First-principles data

- SiO2(101) surface (α-cristobalite) bearing 4.9 OH/nm² as single silanols, reaction O-H* + B2H6 → O-B2H5* + H2 (first ligand exchange), lateral cell area of 1.63 nm²: transition-state theory on HSE06-D3(BJ)//r2SCAN+rVV10 (remark: r2SCAN+rVV10 missed its lab check on barriers; a lower path may exist; other bonds change too) log10 of the rate of crossing the barrier in s⁻¹ (from the gas at 1 Torr, per free site, 100 °C) -7.3, log10 of the rate of crossing the barrier in s⁻¹ (from the gas at 1 Torr, per free site, 200 °C) -5.4, log10 of the rate of crossing the barrier in s⁻¹ (from the gas at 1 Torr, per free site, 300 °C) -4.1, log10 of the rate of crossing the barrier in s⁻¹ (from the gas at 1 Torr, per free site, 400 °C) -3.1, log10 of the rate constant of crossing the barrier in s⁻¹ (from the adsorbed state, 100 °C) -1.0, log10 of the rate constant of crossing the barrier in s⁻¹ (from the adsorbed state, 200 °C) 1.6
- low-density amorphous InGaZnO4 (5.24 g/cm³), Zn atom (bonded to 5 O at 1.96 to 2.16 Å), undefected host, quenched structure no. 2: r2SCAN with semicore states (remark: such values missed their lab check; a learned potential made the glass) quadrupole coupling C_Q of ⁶⁷Zn 11.7 MHz